Relaxed structures from a DFT study of these cases:
- a Ga vacancy with added H near the interface of amorphous SiO2 on β-Ga2O3(-201)
- a Ga vacancy near the interface of amorphous SiO2 on β-Ga2O3(-201)

They can include metastable forms and reference structures, such as a clean host or a free molecule. Learned potentials proposed many of the starting structures, and made any amorphous part.

A periodic cell (Ga59O156Si33, charge -3), relaxed in r2SCAN:
248
Lattice="10.5862 0 0 0.3246 10.5813 0 0 0 27.0751" pbc="T T T"
Ga 4.11 6.847 0.342
Ga 8.001 0.581 0.388
Ga 10.28 2.872 0.67
Ga 1.778 4.753 0.696
O 9.799 1.087 0.812
O 3.532 5.152 0.805
O 5.848 7.182 0.89
O 8.056 9.381 0.885
O 1.456 3.005 1.078
O 8.986 6.553 1.062
O 2.075 0.321 1.202
O 10.782 8.877 1.253
O 6.937 1.653 1.373
O 6.309 4.467 1.42
O 3.032 8.01 1.37
Ga 6.386 8.843 1.376
O 4.129 2.361 1.452
O 9.067 3.875 1.522
O 5.131 10.112 1.491
O 0.831 5.998 1.633
Ga 4.58 4.072 2.203
Ga 0.174 0.054 2.29
Ga 5.328 1.203 2.345
Ga 7.453 3.238 2.304
Ga 6.603 6.09 2.311
Ga 9.05 8.437 2.265
Ga 2.496 2.078 2.401
Ga 3.549 9.597 2.445
Ga 1.485 7.539 2.452
Ga 9.702 5.457 2.552
O 7.235 7.971 2.968
O 9.539 10.035 3.236
O 0.803 1.524 3.27
O 2.99 3.676 3.346
O 5.083 5.669 3.331
O 1.732 9.312 3.323
O 5.794 2.865 3.431
O 7.964 5.271 3.415
O 10.072 7.274 3.404
O 3.508 0.728 3.454
O 6.408 0.05 3.564
O 8.574 2.234 3.575
O 4.603 8.496 3.624
O 0.173 4.339 3.654
O 2.37 6.497 3.726
Ga 8.052 0.586 4.169
Ga 10.245 2.663 4.199
Ga 1.868 4.8 4.225
Ga 4.084 6.848 4.279
Ga 6.239 9.017 4.287
Ga 3.43 0.904 5.332
Ga 5.588 3.094 5.261
Ga 7.772 5.223 5.287
Ga 9.932 7.34 5.298
Ga 1.571 9.434 5.259
O 5.125 1.397 5.813
O 7.314 3.519 5.767
O 9.481 5.64 5.814
O 1.052 7.759 5.781
O 3.265 9.793 5.835
O 0.049 0.062 5.945
O 6.585 6.448 5.906
O 7.902 0.711 6.015
O 2.25 2.145 5.999
O 10.088 2.813 6.032
O 4.426 4.295 5.998
O 1.668 4.918 6.048
O 8.713 8.518 5.967
O 3.831 7.035 6.078
O 6.05 9.211 6.066
Ga 2.079 6.679 7.048
Ga 9.386 10.053 7.036
Ga 6.1 0.349 7.11
Ga 0.694 1.577 7.07
Ga 8.296 2.479 7.066
Ga 2.894 3.679 7.064
Ga 10.493 4.565 7.095
Ga 5.077 5.845 7.127
Ga 7.169 7.914 7.138
Ga 4.275 8.753 7.24
O 9.497 1.226 8.048
O 3.269 5.42 8.03
O 5.511 7.527 8.031
O 6.774 1.875 8.105
O 1.104 3.328 8.073
O 8.928 3.993 8.087
O 0.523 6.115 8.058
O 2.66 8.184 8.108
O 7.625 9.673 8.074
O 4.849 10.378 8.077
O 1.724 0.471 8.233
O 6.146 4.655 8.168
O 10.441 8.959 8.164
O 3.934 2.601 8.259
O 8.241 6.825 8.331
Ga 9.937 7.308 8.844
Ga 3.379 0.965 8.938
Ga 5.595 3.057 8.925
Ga 1.512 9.404 8.864
Ga 7.745 5.154 8.961
Ga 9.356 1.343 9.924
Ga 3.216 5.572 9.866
Ga 7.397 9.83 9.943
Ga 0.943 3.5 9.975
O 4.948 5.889 10.27
O 0.45 1.812 10.439
O 9.159 10.245 10.373
O 2.647 3.908 10.46
O 10.092 7.495 10.616
O 5.892 0.416 10.695
O 3.131 1.147 10.723
O 10.284 4.633 10.739
O 7.498 4.897 10.735
O 1.399 9.475 10.682
O 5.463 3.123 10.758
O 4.247 8.821 10.844
Ga 5.549 7.527 10.922
O 7.166 8.357 10.946
O 2.223 6.608 11.02
O 8.307 2.279 11.191
Ga 10.249 9.191 11.588
Ga 5.786 4.809 11.717
Ga 1.5 0.778 11.841
Ga 0.19 6.224 11.773
Ga 6.391 1.785 11.939
Ga 3.571 2.777 11.876
Ga 8.774 4.135 11.875
Ga 2.657 8.457 11.881
Ga 4.658 10.425 11.999
O 5.949 6.486 12.488
O 10.446 0.284 12.555
O 4.109 4.416 12.668
Ga 2.922 5.778 12.728
O 2.92 10.121 12.731
O 4.723 1.567 12.766
O 1.929 2.384 12.81
O 9.073 5.832 12.815
O 0.861 7.842 12.832
Ga 9.06 1.355 12.884
O 1.224 5.162 12.96
O 9.182 8.828 12.989
Ga 7.473 9.23 13.018
O 7.412 0.649 13.132
O 6.808 3.647 13.116
O 3.536 7.392 13.205
O 5.655 9.328 13.227
O 9.642 3.072 13.292
Ga 0.809 3.526 13.693
Ga 5.334 7.571 13.863
Si 8.427 6.504 14.189
O 7.298 7.666 14.27
Si 0.499 7.866 14.436
Si 6.856 3.887 14.752
O 7.785 5.196 14.995
O 9.727 7.127 14.963
O 0.81 9.371 14.964
O 1.589 6.881 15.147
O 0.923 4.11 15.417
O 7.479 2.533 15.452
O 5.414 4.109 15.512
O 9.236 0.489 15.588
O 4.864 7.133 15.555
Si 1.479 5.51 15.986
Si 0.462 10.508 16.024
O 1.15 1.209 16.185
Si 8.033 1.308 16.325
O 3.049 5.297 16.342
O 3.337 2.796 16.469
Si 4.178 4.182 16.553
O 6.843 0.365 16.916
Si 4.84 7.981 16.861
O 3.883 9.322 16.882
Si 2.11 2.056 17.207
O 6.364 8.474 17.234
O 0.544 5.855 17.273
O 0.496 9.74 17.451
O 8.818 1.853 17.634
Si 6.721 9.826 18.014
O 4.723 4.506 18.087
O 4.256 7.139 18.145
O 2.912 1.045 18.173
O 1.289 2.993 18.276
O 8 4.249 18.273
Si 3.772 10.132 18.284
Si 10.677 6.297 18.724
Si 8.398 2.795 18.842
O 5.327 10.209 18.827
Si 4.883 5.891 18.927
O 9.075 6.515 18.923
Si 0.988 9.252 18.898
O 6.452 6.251 19.1
O 7.96 9.572 19.054
O 0.76 7.684 19.163
O 2.571 9.461 19.179
Si 7.858 5.524 19.262
O 7.079 2.207 19.601
Si 0.611 3.497 19.659
O 0.55 5.111 19.727
O 9.701 2.879 19.8
O 10.547 10.074 19.877
Si 8.995 9.789 20.278
O 4.23 5.827 20.417
O 7.903 4.935 20.775
O 1.379 3.094 21.014
Si 6.95 1.533 21.071
O 8.12 0.442 21.154
O 5.497 0.85 21.294
O 9.077 8.531 21.309
O 3.315 10.244 21.716
Si 4.364 5.545 22.006
Si 4.121 0.799 22.138
O 3.503 2.271 22.105
Si 7.272 4.297 22.116
O 7.295 2.68 22.155
Si 2.299 3.313 22.311
O 5.706 4.674 22.258
O 3.007 4.759 22.441
O 0.878 8.739 22.536
Si 9.812 8.609 22.755
Si 2.155 9.739 22.799
O 4.505 6.855 22.953
O 1.164 0.543 23.262
O 8.23 4.836 23.293
O 9.263 9.947 23.503
O 9.321 7.282 23.552
O 4.505 0.535 23.688
O 1.428 3.045 23.678
O 3.058 9.169 24.008
Si 8.268 6.191 24.175
O 6.739 6.652 24.268
Si 0.904 1.673 24.367
Si 5.226 7.191 24.397
O 5.537 8.782 24.598
Si 4.391 9.891 24.629
O 9.914 1.554 24.716
Si 8.985 0.199 24.89
O 4.29 6.715 25.602
O 7.67 0.684 25.655
O 8.717 5.815 25.655
O 1.678 1.39 25.772
O 9.93 9.663 25.9
O 4.084 10.452 26.111
O 0.252 7.214 26.285
O 1.808 9.36 26.301
Si 2.262 0.149 26.662
O 0.149 4.621 26.688
Si 0.386 8.758 26.69
Si 9.824 6.028 26.797

A periodic cell (Ga59O156Si33, charge -1), relaxed in r2SCAN:
248
Lattice="10.5862 0 0 0.3246 10.5813 0 0 0 27.0751" pbc="T T T"
Ga 4.11 6.853 0.323
Ga 8.007 0.6 0.396
Ga 10.275 2.897 0.669
Ga 1.773 4.772 0.706
O 9.797 1.113 0.846
O 3.53 5.171 0.837
O 5.838 7.181 0.913
O 8.06 9.398 0.904
O 1.448 3.027 1.105
O 8.978 6.545 1.07
O 2.082 0.328 1.222
O 10.776 8.889 1.276
O 6.95 1.651 1.423
O 3.042 8.007 1.395
Ga 6.39 8.845 1.352
O 4.13 2.383 1.482
O 6.308 4.484 1.469
O 5.144 10.116 1.53
O 9.079 3.877 1.583
O 0.848 5.989 1.696
Ga 4.572 4.094 2.23
Ga 0.171 0.076 2.294
Ga 7.454 3.248 2.328
Ga 6.599 6.109 2.348
Ga 9.053 8.456 2.283
Ga 5.325 1.217 2.358
Ga 2.488 2.098 2.411
Ga 3.542 9.605 2.439
Ga 1.5 7.542 2.466
Ga 9.709 5.467 2.566
O 7.223 7.995 2.987
O 0.802 1.534 3.305
O 1.729 9.315 3.343
O 9.536 10.057 3.261
O 2.992 3.686 3.396
O 5.096 5.68 3.404
O 10.069 7.287 3.426
O 3.499 0.742 3.462
O 5.79 2.877 3.467
O 7.965 5.309 3.469
O 6.382 0.087 3.634
O 8.556 2.278 3.645
O 0.164 4.375 3.736
O 4.565 8.522 3.68
O 2.36 6.525 3.803
Ga 8.047 0.61 4.17
Ga 10.246 2.683 4.221
Ga 1.872 4.814 4.273
Ga 4.077 6.865 4.319
Ga 6.216 9.036 4.282
Ga 3.408 0.934 5.312
Ga 5.583 3.099 5.279
Ga 7.775 5.218 5.325
Ga 9.96 7.318 5.306
Ga 1.575 9.415 5.252
O 5.098 1.407 5.851
O 7.282 3.537 5.863
O 9.471 5.647 5.884
O 1.06 7.762 5.851
O 3.254 9.828 5.86
O 0.063 0.051 5.966
O 7.896 0.721 6.036
O 2.252 2.158 6.035
O 6.577 6.408 6.047
O 8.724 8.501 5.968
O 10.089 2.814 6.078
O 4.428 4.276 6.081
O 1.7 4.932 6.124
O 6.02 9.15 6.095
O 3.883 7.036 6.156
Ga 9.416 10.041 6.998
Ga 6.1 0.369 7.079
Ga 0.704 1.569 7.069
Ga 8.298 2.47 7.109
Ga 2.897 3.671 7.131
Ga 10.492 4.563 7.141
Ga 2.087 6.667 7.141
Ga 7.212 7.896 7.116
Ga 5.051 5.789 7.171
Ga 4.259 8.789 7.181
O 7.642 9.68 8.002
O 9.502 1.202 8.08
O 1.125 3.303 8.113
O 8.92 3.986 8.14
O 0.511 6.112 8.109
O 2.686 8.21 8.121
O 4.905 10.352 8.146
O 6.767 1.849 8.181
O 3.305 5.429 8.181
O 5.497 7.571 8.192
O 10.412 8.959 8.208
O 1.724 0.47 8.26
O 3.93 2.579 8.332
O 6.087 4.7 8.335
O 8.217 6.839 8.373
Ga 9.927 7.302 8.889
Ga 1.504 9.396 8.86
Ga 3.376 0.928 8.964
Ga 5.589 3.048 8.999
Ga 7.752 5.157 9.001
Ga 7.417 9.874 9.791
Ga 9.383 1.281 9.942
Ga 1.031 3.394 9.989
Ga 3.223 5.555 10.068
Ga 5.393 7.748 10.103
O 9.117 10.194 10.437
O 0.473 1.731 10.503
O 2.701 3.857 10.558
O 4.921 6.037 10.62
O 10.401 4.56 10.706
O 9.933 7.409 10.688
O 6.992 8.374 10.733
O 4.132 8.905 10.734
O 1.324 9.449 10.675
O 3.145 1.089 10.769
O 5.474 3.151 10.839
O 7.529 4.911 10.791
O 2.033 6.718 10.82
O 6.077 0.299 10.98
O 8.35 2.25 11.169
Ga 10.22 9.063 11.586
Ga 0.366 6.139 11.703
Ga 8.887 4.041 11.762
Ga 2.614 8.32 11.769
Ga 1.421 0.678 11.883
Ga 5.888 4.908 11.87
Ga 3.545 2.794 11.97
Ga 4.486 10.437 12.026
Ga 6.337 1.929 12.085
Ga 7.192 9.678 12.442
O 10.326 0.127 12.584
O 2.81 9.966 12.737
O 4.654 1.53 12.821
O 4.214 4.394 12.801
O 9.266 5.601 12.775
O 0.687 7.834 12.819
Ga 9.049 1.336 12.912
O 1.902 2.287 12.868
O 1.402 5.083 12.968
O 3.596 7.245 13.057
O 8.849 8.948 13.053
O 7.368 0.77 13.221
O 6.837 3.547 13.155
O 6.449 6.187 13.19
O 7.862 7.818 13.17
O 5.581 9.324 13.195
O 9.668 3.004 13.27
Ga 3.062 5.597 13.522
Ga 0.788 3.487 13.704
Ga 5.311 7.583 13.673
Si 8.327 6.329 13.898
Si 0.325 7.835 14.426
Si 6.916 3.847 14.783
O 9.507 7.131 14.826
O 7.845 5.167 14.999
O 0.701 9.314 14.956
O 1.435 6.837 15.071
O 0.724 4.102 15.435
O 5.006 7.271 15.426
O 7.56 2.534 15.507
O 5.451 4.017 15.511
O 9.206 0.439 15.592
O 3.082 5.214 15.613
Si 1.409 5.461 15.909
Si 0.407 10.433 16.062
O 1.119 1.109 16.255
Si 8.047 1.279 16.371
O 3.165 2.837 16.399
Si 4.112 4.144 16.376
Si 4.913 8.074 16.77
O 3.952 9.407 16.808
O 6.81 0.401 16.949
Si 2.064 2.008 17.248
O 6.431 8.505 17.201
O 0.893 5.845 17.373
O 0.428 9.595 17.443
O 8.871 1.742 17.686
O 4.402 4.617 17.913
O 4.251 7.195 17.986
Si 6.741 9.838 18.045
O 3.002 1.079 18.165
O 8.04 4.145 18.185
O 1.232 2.923 18.314
Si 3.798 10.138 18.258
Si 10.731 6.255 18.741
O 9.11 6.431 18.714
Si 4.827 5.932 18.792
O 6.432 6.123 18.821
Si 8.405 2.724 18.851
Si 0.973 9.211 18.909
O 5.332 10.152 18.852
Si 7.864 5.471 19.097
O 2.564 9.456 19.092
O 7.981 9.58 19.068
O 0.742 7.652 19.245
O 7.048 2.18 19.571
Si 0.575 3.44 19.71
O 0.503 5.056 19.755
O 9.665 2.836 19.856
O 10.568 10.085 19.87
O 4.261 5.917 20.316
Si 9.015 9.819 20.295
O 7.879 4.989 20.646
O 1.364 3.044 21.046
Si 6.951 1.552 21.071
O 8.147 0.485 21.15
O 5.519 0.841 21.321
O 9.085 8.565 21.326
O 3.318 10.262 21.717
Si 4.365 5.597 21.916
Si 7.279 4.364 22.016
O 3.54 2.294 22.093
O 7.303 2.747 22.095
O 5.713 4.735 22.149
Si 4.131 0.81 22.151
Si 2.328 3.324 22.304
O 3.012 4.788 22.32
O 0.878 8.774 22.545
Si 9.815 8.656 22.776
Si 2.157 9.769 22.808
O 4.489 6.873 22.915
O 8.244 4.925 23.177
O 1.177 0.581 23.267
O 9.283 10.007 23.515
O 9.305 7.347 23.587
O 4.488 0.558 23.71
O 1.497 3.077 23.702
O 3.047 9.192 24.023
Si 8.253 6.221 24.143
O 6.714 6.638 24.262
Si 0.943 1.707 24.381
Si 5.207 7.196 24.367
O 5.532 8.785 24.576
Si 4.391 9.898 24.637
O 9.952 1.602 24.749
Si 9.012 0.25 24.905
O 8.707 5.798 25.619
O 4.275 6.728 25.586
O 7.695 0.738 25.672
O 1.708 1.395 25.789
O 9.937 9.702 25.921
O 4.098 10.428 26.138
O 0.225 7.227 26.308
O 1.811 9.356 26.335
Si 2.273 0.145 26.673
O 10.716 4.637 26.718
Si 0.377 8.774 26.705
Si 9.786 6.037 26.779

A periodic cell (Ga59O156Si33, net moment 1 μB), relaxed in r2SCAN:
248
Lattice="10.5862 0 0 0.3246 10.5813 0 0 0 27.0751" pbc="T T T"
Ga 4.129 6.846 0.311
Ga 8.025 0.594 0.382
Ga 10.293 2.893 0.65
Ga 1.791 4.767 0.69
O 9.813 1.11 0.84
O 3.547 5.168 0.836
O 5.855 7.175 0.908
O 8.08 9.394 0.898
O 1.462 3.027 1.108
O 8.998 6.541 1.064
O 2.095 0.324 1.221
Ga 6.409 8.84 1.331
O 10.795 8.882 1.27
O 6.971 1.643 1.417
O 3.063 8.002 1.387
O 4.147 2.38 1.473
O 6.326 4.482 1.462
O 5.165 10.111 1.523
O 9.102 3.868 1.581
O 0.871 5.978 1.696
Ga 4.589 4.091 2.215
Ga 0.188 0.075 2.28
Ga 5.343 1.213 2.341
Ga 7.472 3.242 2.31
Ga 6.617 6.107 2.339
Ga 9.071 8.452 2.272
Ga 2.505 2.096 2.402
Ga 1.518 7.541 2.446
Ga 3.559 9.602 2.422
Ga 9.728 5.463 2.55
O 7.238 7.993 2.981
O 0.819 1.529 3.305
O 1.747 9.312 3.332
O 9.556 10.053 3.255
O 3.014 3.681 3.396
O 5.117 5.676 3.403
O 10.086 7.284 3.419
O 3.517 0.739 3.451
O 5.809 2.874 3.455
O 7.986 5.312 3.463
O 6.391 0.093 3.636
O 8.564 2.282 3.649
O 0.172 4.382 3.741
O 4.573 8.528 3.68
O 2.37 6.534 3.802
Ga 8.063 0.607 4.151
Ga 10.26 2.684 4.2
Ga 1.886 4.818 4.247
Ga 4.093 6.866 4.3
Ga 6.23 9.035 4.263
Ga 1.596 9.413 5.228
Ga 3.43 0.931 5.293
Ga 5.606 3.093 5.258
Ga 7.797 5.215 5.308
Ga 9.982 7.313 5.288
O 5.112 1.411 5.856
O 7.296 3.542 5.869
O 9.483 5.653 5.896
O 1.074 7.768 5.854
O 3.265 9.833 5.864
O 0.085 0.044 5.961
O 7.914 0.711 6.026
O 2.274 2.155 6.026
O 8.747 8.492 5.967
O 10.106 2.819 6.067
O 4.463 4.271 6.082
O 1.722 4.932 6.107
O 6.604 6.402 6.051
O 3.909 7.037 6.146
O 6.04 9.146 6.086
Ga 0.722 1.569 7.04
Ga 9.436 10.035 6.976
Ga 6.124 0.356 7.058
Ga 8.324 2.467 7.084
Ga 2.916 3.672 7.096
Ga 10.515 4.561 7.122
Ga 2.112 6.668 7.111
Ga 7.238 7.892 7.102
Ga 5.081 5.787 7.151
Ga 4.283 8.787 7.161
O 7.655 9.665 8.002
O 9.525 1.207 8.059
O 1.145 3.307 8.102
O 0.546 6.101 8.107
O 2.715 8.204 8.119
O 4.925 10.35 8.141
O 6.798 1.836 8.169
O 8.947 3.974 8.157
O 3.329 5.428 8.157
O 5.523 7.573 8.193
O 10.424 8.958 8.204
O 1.73 0.486 8.258
O 3.939 2.593 8.323
O 6.114 4.716 8.352
O 8.234 6.845 8.389
Ga 1.521 9.4 8.814
Ga 3.393 0.935 8.926
Ga 5.614 3.041 8.936
Ga 9.958 7.291 8.866
Ga 7.786 5.157 9
Ga 7.44 9.848 9.787
Ga 9.387 1.31 9.904
Ga 1.044 3.405 9.965
Ga 3.23 5.561 10.019
Ga 5.42 7.737 10.089
O 9.137 10.222 10.398
O 0.467 1.757 10.514
O 2.711 3.874 10.558
O 4.923 6.033 10.6
O 1.345 9.464 10.642
O 3.159 1.11 10.74
O 10.421 4.571 10.718
O 9.968 7.399 10.673
O 4.178 8.898 10.749
O 5.526 3.149 10.789
O 7.579 4.981 10.831
O 2.061 6.732 10.791
O 7.012 8.353 10.779
O 6.075 0.27 10.964
O 8.35 2.268 11.159
Ga 10.235 9.085 11.524
Ga 0.428 6.153 11.677
Ga 2.61 8.356 11.71
Ga 8.922 4.049 11.771
Ga 5.889 4.85 11.752
Ga 1.446 0.699 11.861
Ga 3.559 2.812 11.949
Ga 6.384 1.904 12.026
Ga 4.518 10.482 11.963
Ga 7.198 9.595 12.431
O 10.359 0.13 12.573
O 2.85 9.99 12.703
O 4.694 1.571 12.781
O 4.269 4.428 12.774
O 0.701 7.857 12.806
Ga 9.072 1.327 12.887
O 1.932 2.299 12.867
O 9.374 5.588 12.862
O 8.851 8.94 12.874
O 1.437 5.08 12.951
O 6.847 3.598 13.132
O 6.18 6.455 13.074
O 3.455 7.291 13.092
O 7.401 0.73 13.179
O 5.588 9.418 13.237
O 9.681 2.999 13.264
Ga 3.086 5.583 13.514
O 7.354 7.199 13.52
Ga 0.807 3.493 13.693
Ga 5.028 7.821 13.802
Si 8.584 6.209 14.11
Si 0.421 7.902 14.413
Si 6.902 3.778 14.774
O 9.548 7.268 14.863
O 0.782 9.371 14.939
O 7.854 5.089 15.025
O 1.446 6.852 15.085
O 0.69 4.15 15.407
O 7.536 2.458 15.461
O 5.451 4.004 15.494
O 4.909 7.278 15.49
O 9.218 0.405 15.601
O 3.086 5.199 15.587
Si 1.424 5.471 15.917
Si 0.432 10.445 16.084
O 1.122 1.13 16.291
Si 8.05 1.238 16.375
O 3.159 2.841 16.399
Si 4.115 4.137 16.376
Si 4.874 8.078 16.849
O 3.928 9.416 16.855
O 6.816 0.366 16.956
O 6.406 8.489 17.222
Si 2.075 2.022 17.283
O 0.909 5.846 17.38
O 0.455 9.566 17.433
O 8.872 1.752 17.665
O 4.41 4.624 17.899
O 4.224 7.192 18.053
Si 6.74 9.82 18.068
O 3.024 1.105 18.197
O 8.041 4.143 18.18
O 1.246 2.949 18.329
Si 3.796 10.159 18.306
O 9.114 6.425 18.698
Si 8.409 2.722 18.847
Si 4.831 5.916 18.82
O 6.434 6.119 18.807
Si 10.736 6.257 18.752
Si 0.974 9.212 18.922
O 5.337 10.148 18.876
Si 7.867 5.468 19.098
O 2.556 9.483 19.125
O 7.983 9.553 19.076
O 0.749 7.653 19.252
O 7.058 2.166 19.562
Si 0.579 3.448 19.732
O 9.671 2.831 19.848
O 0.499 5.062 19.768
O 10.556 10.094 19.854
O 4.276 5.872 20.336
Si 9.014 9.806 20.305
O 7.874 4.989 20.643
Si 6.957 1.55 21.07
O 1.365 3.053 21.064
O 8.14 0.47 21.153
O 5.518 0.855 21.314
O 9.107 8.55 21.326
O 3.332 10.267 21.72
Si 4.379 5.581 21.945
Si 7.292 4.359 22.024
O 3.541 2.297 22.106
O 7.327 2.743 22.086
Si 4.139 0.817 22.16
O 5.726 4.719 22.177
Si 2.331 3.326 22.325
O 3.018 4.788 22.349
O 0.9 8.773 22.538
Si 9.84 8.647 22.777
Si 2.175 9.768 22.813
O 4.511 6.875 22.915
O 8.269 4.922 23.171
O 1.193 0.578 23.278
O 9.302 9.999 23.507
O 9.335 7.338 23.589
O 4.512 0.556 23.712
O 1.495 3.078 23.717
O 3.07 9.189 24.024
Si 8.275 6.218 24.138
O 6.738 6.644 24.25
Si 0.947 1.704 24.389
Si 5.231 7.197 24.367
O 5.551 8.784 24.591
Si 4.411 9.898 24.64
O 9.956 1.595 24.751
Si 9.021 0.24 24.898
O 8.719 5.792 25.616
O 4.298 6.714 25.58
O 7.7 0.724 25.662
O 1.71 1.398 25.799
O 9.948 9.695 25.918
O 4.11 10.434 26.138
O 0.245 7.22 26.304
O 1.825 9.354 26.33
Si 2.284 0.145 26.669
O 0.146 4.631 26.711
Si 0.392 8.768 26.696
Si 9.801 6.032 26.769
